First-principles data

Formula; Symmetry; Method; Remark; Formation energy [eV per atom]; experiment
InZn2Pt; I-4m2; LDA; -; -0.27; -
Ba4PCl5; Immm; vdW-DF-C09; -; -2.51; -
AuSi; Immm; LDA; doubtful: it includes the strain energy of another functional's geometry; 0.05; -
InSb3STe5; Pm; LDA; doubtful: it includes the strain energy of another functional's geometry; -0.16; -
PtTa; Pmma; r²SCAN+D3(BJ)-ATM+SOC; -; -0.65; -
Al2Cu3Ti; P4/mmm; PBEsol; -; -0.22; -
MgPdGa; I4mm; HSE06; doubtful: it includes the strain energy of another functional's geometry; -0.67; -
BiAg3; Pmmn; r²SCAN-L; -; 0.07; -
PtK2P2; Cmcm; PBEsol; -; -0.53; -
HfRu2In; Fm-3m; r²SCAN; -; -0.49; -
Al2SrTe4; I422; r²SCAN; -; -1.00; -
RhZrTi2; P4/mmm; r²SCAN; -; -0.42; -
Ga3NPSb; P3m1; HSE06; -; -0.02; -
SnTa4C2P; P-6m2; optB88-vdW; -; -0.59; -
Sr4GeS5; I4/mmm; r²SCAN+SOC; doubtful: it includes the strain energy of another functional's geometry; -1.97; -
IrRbS2; P-3m1; r²SCAN+SOC; -; -0.85; -
Mo4C3; R3m; PET-OMat-S (machine-learned potential); -; -0.02; -
D022 MoNi3; I4/mmm; HSE06; doubtful: it includes the strain energy of another functional's geometry; 0.11; -
Ag4OSe; P4mm; r²SCAN; -; -0.05; -
Mo2BaO4; Imma; r²SCAN; -; -2.04; -
Ga2Cr5Hf; P-4m2; r²SCAN; -; 0.21; -
GaHg3Sr; I4mm; MACE-MPA-0 (machine-learned potential); -; -0.32; -
BiGaS2; P2/c; r²SCAN; doubtful: it includes the strain energy of another functional's geometry; -0.53; -
Hg2GeSiAs4; I-4; SOGGA; -; 0.03; -
zinc cyanamide (ZnCN2); R-3m; rVV10; -; -0.09; -
ZnCuScMg; F-43m; SevenNet-l3i5 (machine-learned potential); -; -0.27; -
CuPdV2S4; P-3m1; r²SCAN+SOC; -; -0.83; -
FeSb2; I4/mcm; HSE06; doubtful; 0.13; FeSb2 (Pnnm): formation enthalpy = -15.1 kJ/mol (298 K)
TiHf3CN2; I4mm; MACE-MPA-0 (machine-learned potential); -; -1.35; -
Na2CdSnS4; I-4; SCAN+rVV10; -; -0.95; -
AlRhRu2; P2/m; LDA; -; -0.22; -
AgBaNaGeSe4; I-4; r²SCAN; -; -1.08; -